First-principles data

We ran DFT (r2SCAN) on WCrAl in Pnma and found that its magnitude of the spin contribution to the tungsten magnetic moment in the presence of SOC is 0.49 μB and its magnitude of the spin contribution to the chromium magnetic moment in the presence of SOC is 1.70 μB.
We ran DFT (r2SCAN) on trigonal MnPt₂O₆ in P-31m and found that its magnitude of the spin contribution to the manganese magnetic moment in the presence of SOC is 2.49 μB.
When Sc14HfNb in Amm2 is calculated with DFT (r2SCAN), the magnitude of the spin contribution to the niobium magnetic moment in the presence of SOC is 0.34 μB and the total spin moment M_spin with spin–orbit coupling (SOC) is 5.70 μB per formula unit.
When rhombohedral Pu₃PO₃ in R-3 is calculated with DFT (r2SCAN), the magnitude of the spin contribution to the plutonium magnetic moment in the presence of SOC is 4.08 μB, the magnitude of the spin contribution to the phosphorus magnetic moment in the presence of SOC is 0.15 μB and the total spin moment M_spin with spin–orbit coupling (SOC) is 14.55 μB per formula unit.
We ran DFT (r2SCAN) on orthorhombic CmFe₂AsN in Cmcm and found that its absolute local spin moment on curium including SOC is 6.32 μB, its magnitude of the spin contribution to the iron magnetic moment in the presence of SOC is 2.50 μB and its total spin moment M_spin with spin–orbit coupling (SOC) is 6.63 μB per formula unit.
When triclinic Ce₆OsBr₁₀ in P-1 is calculated with r²SCAN+U, the magnitude of the spin contribution to the cerium magnetic moment in the presence of SOC is 1.09 μB and the magnitude of the spin contribution to the osmium magnetic moment in the presence of SOC is 0.22 μB.
When orthorhombic PuBrF₂ in Cmcm is calculated with r²SCAN+U, the magnitude of the spin contribution to the plutonium magnetic moment in the presence of SOC is 4.36 μB and the total spin moment M_spin with spin–orbit coupling (SOC) is 4.87 μB per formula unit.
When tetragonal CrNiIr₂ in P4/mmm is calculated with DFT (r2SCAN), the magnitude of the spin contribution to the chromium magnetic moment in the presence of SOC is 2.45 μB, the magnitude of the spin contribution to the nickel magnetic moment in the presence of SOC is 0.37 μB, the magnitude of the spin contribution to the iridium magnetic moment in the presence of SOC is 0.29 μB and the total spin moment M_spin with spin–orbit coupling (SOC) is 1.58 μB per formula unit.
We ran r²SCAN+U on Ni5SnO4(BO3)2 in Pnma and found that its magnitude of the spin contribution to the nickel magnetic moment in the presence of SOC is 1.69 μB.
We ran r²SCAN+U on monoclinic Rb₃Ag₂UCl₉ in C2/m and found that its magnitude of the spin contribution to the uranium magnetic moment in the presence of SOC is 1.78 μB and its total spin moment M_spin with spin–orbit coupling (SOC) is 1.89 μB per formula unit.
When monoclinic Np₂Pu₃NbN₆ in C2/m is calculated with DFT (r2SCAN), the magnitude of the spin contribution to the neptunium magnetic moment in the presence of SOC is 2.51 μB, the magnitude of the spin contribution to the plutonium magnetic moment in the presence of SOC is 4.07 μB and the magnitude of the spin contribution to the nitrogen magnetic moment in the presence of SOC is 0.10 μB.
When monoclinic NaAgUS₃ in P2₁/m is calculated with DFT (r2SCAN), the magnitude of the spin contribution to the uranium magnetic moment in the presence of SOC is 1.76 μB and the total spin moment M_spin with spin–orbit coupling (SOC) is 1.89 μB per formula unit.